formula & symmetry & system & method & formation energy E_f [eV] \\
\hline
tetragonal Sc4MgGa5 & P4/mmm & neutral point defect Vac_Mg, Mg-rich & r2SCAN & 0.26 \\
orthorhombic LiCuVO4 & Imma & neutral point defect Va_O, Wyckoff position 8h (0, 0.01, 0.73), in the O-rich limit & r2SCAN & 3.53 \\
Sr2LaAgSe4 & P2/m & neutral Ag vacancy, Ag-rich & r²SCAN+rVV10 & 0.89 \\
Ba5Ta4O15 & P-3m1 & neutral Ta vacancy, site 2c at 0 0 0.31, Ta-rich & r2SCAN & 12.48 \\